Simulation summary

According to r2SCAN meta-GGA, orthorhombic CuNiMnSe4 (space group Imma, orthorhombic) has a states at the Fermi level per eV per atom of its element (Cu 3d) of 0.26, a states at the Fermi level per eV per atom of its element (Ni 3d) of 0.30, a states at the Fermi level per eV per atom of its element (Mn 3d) of 0.31 and a states at the Fermi level per eV per atom of its element (Se 4p) of 0.46.
At the r2SCAN+rVV10 level, hexagonal Y6PtSb2 (space group P-62m, hexagonal) shows a magnetisation of 0.20 T and a spin polarisation at Fermi level of 31 %.
According to r2SCAN meta-GGA, tetragonal UScTc2 (space group P4/mmm, tetragonal) has an absorption of a small sphere in water (400 to 700 nm) of 8.4 μm²/μm³ and an absorption of a small sphere in water (700 to 1350 nm) of 3.6 μm²/μm³.
At the r2SCAN+U level, monoclinic LaMnTeO6 (space group C2/c, monoclinic) shows an electron mass (along b) of 2.7 m_e, an electron mass (at 14° from the normal to the bc plane) of 2.8 m_e and an electron mass (at 14° from c) of 10 m_e.
At the r2SCAN meta-GGA level, tetragonal AgZnPS4 (space group I-4, tetragonal) shows an elastic constant (C16) of -1.2 GPa.
According to r2SCAN+rVV10, TlIn2GaCl4 (space group P2/m) has a volume of 30.5 Å³/atom.
At the r2SCAN meta-GGA level, rhombohedral Sr3LaRhO6 (space group R-3c, rhombohedral) shows an electrons per atom (filled shells, La 5d) of 1.3, a band centre from the valence band top (filled shells, La 5d) of -3.36 eV, an electrons per atom (filled shells, La 4f) of 0.3, a band centre from the valence band top (filled shells, La 4f) of -2.39 eV, an electrons per atom (filled shells, Rh 4d) of 7.3 and a band centre from the valence band top (filled shells, Rh 4d) of -2.48 eV.
According to r2SCAN meta-GGA, monoclinic Pt2AgGe4 (space group C2/m, monoclinic) has a colour CIELAB (L*) of 81, a colour CIELAB (a*) of 4, a colour CIELAB (b*) of 6 and a colour CIELAB (C*) of 7.
At the r2SCAN meta-GGA level, tetragonal V2FeB2 (space group P4/mbm, tetragonal) (remark: metallic, and in good metals electrons carry most of the heat) shows a bulk over shear modulus of 1.30, a longitudinal sound speed of 9.14 km/s, a transverse sound speed of 5.64 km/s, a mean sound speed of 6.22 km/s, a Debye temperature of 878 K and a minimum lattice thermal conductivity of 2.6 W/(m K).
According to r2SCAN+rVV10, monoclinic NpSbTe4 (space group C2/m, monoclinic) has a formation energy of -0.47 eV/atom.
According to r2SCAN meta-GGA, orthorhombic Ba3Pd3Zn (space group Cmcm, orthorhombic) has a volume of 27.9 Å³/atom.
At the r2SCAN meta-GGA level, tetragonal Ti2MoPt (space group P4/mmm, tetragonal) shows a wavelength (dip in reflectance) of 410 nm and a reflectance (dip in reflectance) of 52 %.
According to HSE06 hybrid DFT, orthorhombic LaSbO2Se (space group Cmcm, orthorhombic) has a computed band gap of 3.11 eV.
According to r2SCAN meta-GGA, the Mössbauer signal from 99Ru nuclei in tetragonal Y3Ru2Tl (space group P4/mmm, tetragonal) has an isomer shift against Ru metal (Ru) of -0.15 mm/s, a quadrupole coupling (Ru) of 0.20 mm/s, a field gradient Vzz (Ru) of 2.57 ×10²¹ V/m² and a field gradient's asymmetry (Ru) of 0.00.
According to r2SCAN+SOC, RaSr2P2 (space group P-3m1) has a valence spin splitting of 0.00 meV, a valence spin splitting coefficient α of 0.00 eV Å, a conduction spin splitting of 0.00 meV and a conduction spin splitting coefficient α of 0.00 eV Å.
At the r2SCAN meta-GGA level, NaBa2Nb5O15 (space group P4bm) shows a density of 5.27 g/cm³. As measured, NaBa2Nb5O15 (phase not stated) has a density of 5300 kg/m³, or 5.3 g/cm³ (single crystal, orthorhombic 2mm).